DFT results

| Compound | Symmetry | Case | Functional | Remark | Result | experimental value |
|---|---|---|---|---|---|---|
| trigonal AlBe5Ni12Si6 | P3, No. 143 | - | DFT-r2SCAN | - | bulk modulus 200 GPa | - |
| orthorhombic VCrO3 | Ibca, No. 73 | - | r2SCAN+U | the magnetic order is undecided | magnetization M 0.60 μB per atom | - |
| HfO2 | Pbcn | no spin | r2SCAN+rVV10 | - | heat of formation -3.83 eV/atom | HfO2 (phase not stated): formation enthalpy = -266 kcal/mol (298 K) |
| rhombohedral Mn4Si3 | R-3, No. 148 | - | DFT-r2SCAN | - | maximum on-site magnetic moment 3.28 Bohr magnetons; μ_0M_s 1.35 T; magnitude of the spin polarization at the Fermi level 4 %; energy of the lowest non-ferromagnetic order relative to the ferromagnetic state 53 meV per magnetic atom | - |
| triclinic NbAlInTe5 | P-1, No. 2 | - | r2SCAN+rVV10 | - | mean atomic volume 33.1 Å³/atom | - |
| rhombohedral Ru2Cr2O11 | R32, No. 155 | - | r2SCAN+U+rVV10 | - | maximum on-site magnetic moment 1.05 Bohr magnetons; μ_0M_s 0.00 T; energy of the lowest non-ferromagnetic order relative to the ferromagnetic state -167 meV per magnetic atom | - |
| NH4CrI3 | Cc | - | a study of an altermagnet's splitting in HSE06 (with r2SCAN+rVV10's k-mesh correction) | from a coarse k-mesh | mean AM spin splitting at the HSE06 level 0.046 eV | - |
| orthorhombic Sc2SbSe | Pmmn, No. 59 | - | DFT-r2SCAN | - | mass density 5.16 g cm⁻³; energy relative to the most stable decomposition products 33 meV/atom; cohesive energy Ec 4.74 eV/atom; DOS(EF) 0.44 per eV per atom | - |
| InGaV2O6 | C2/m | - | DFT-HSE06 | - | calculated band gap Eg 2.36 eV | - |
| KGe2N3 | Cmc21 | - | DFT-r2SCAN | - | bulk modulus 157 GPa | - |
| tetragonal WMg2Se4 | P-4m2, No. 115 | - | r2SCAN+rVV10 | - | magnetization M 0.00 μB per atom | - |
| LaMoN3 | I23 | no spin | DFT-r2SCAN | - | mean atomic volume 13.0 Å³/atom | - |
| hexagonal Ga2Ge7 | P-6m2, No. 187 | - | DFT-r2SCAN | - | heat of formation 0.04 eV/atom | - |
| trigonal IrTiF5 | P-3m1, No. 164 | - | r2SCAN+U | - | mass density 4.79 g cm⁻³; energy relative to the most stable decomposition products 156 meV/atom | - |
| monoclinic Al6O10 | C2/m, No. 12 | - | DFT-r2SCAN | - | mass density 3.73 g cm⁻³; energy relative to the most stable decomposition products 240 meV/atom; cohesive energy Ec 5.99 eV/atom | - |
| orthorhombic Ni9CoY2 | Immm, No. 71 | - | DFT-r2SCAN | - | heat of formation -0.27 eV/atom | - |
| triclinic MoBi2O5 | P1, No. 1 | - | r2SCAN+rVV10 | - | mass density 8.13 g cm⁻³ | - |
| monoclinic HfLa2O5 | C2/c, No. 15 | - | DFT-HSE06 | - | calculated minimum vertical gap between the valence and conduction bands 5.30 eV; calculated band gap with SOC 5.09 eV | - |
| orthorhombic Co2Sr3O5Br2 | Ccce, No. 68 | - | r2SCAN+U+rVV10 | - | heat of formation -2.20 eV/atom | - |
| monoclinic TiGa2O2 | P2/m, No. 10 | - | DFT-r2SCAN | - | heat of formation -1.92 eV/atom | - |
| Th2AsS | R-3m | - | DFT-r2SCAN | - | magnetization M 0.00 μB per atom | - |
| trigonal SnTe2 | P-3m1, No. 164 | - | r2SCAN+rVV10 | - | heat of formation -0.14 eV/atom | - |
| triclinic Ti2Mg2Se5 | P1, No. 1 | - | r2SCAN+rVV10 | - | mean atomic volume 20.6 Å³/atom | - |
| antiperovskite Co3MgC | Pm-3m, No. 221 | (210)-oriented surface | DFT-r2SCAN | - | E_surf 2.33 J m-2 | - |
| MnRuO4 | I41md | - | DFT-r2SCAN | - | mean atomic volume 9.9 Å³/atom | - |
| rock-salt SrSe | Fm-3m, No. 225 | non-spin-polarized | DFT-r2SCAN | - | calculated band gap Eg 2.67 eV | SrSe (NaCl type, Fm-3m): optical gap = 3.73 eV (300 K, absorption edge) |
| rhombohedral Mn3Mg5O8 | R-3m, No. 166 | - | r2SCAN+U | - | modulus of rigidity 102 GPa; E-modulus 254 GPa | - |
| Ag2PtMoTe6 | P3 | - | r2SCAN+rVV10 | - | magnetization M 0.00 μB per atom | - |
| Ag2ScRuO5 | P1 | - | DFT-r2SCAN | - | mean atomic volume 13.3 Å³/atom | - |
| orthorhombic SnIn2Pd2Co4Sc3 | Immm, No. 71 | - | DFT-r2SCAN | - | mean atomic volume 16.1 Å³/atom | - |
| orthorhombic SnHfCuO5 | Cmc21, No. 36 | - | r2SCAN+rVV10 | - | heat of formation -2.22 eV/atom | - |
| KCaGd4YO5Cl6 | P3 | - | DFT-r2SCAN | - | heat of formation -3.08 eV/atom | - |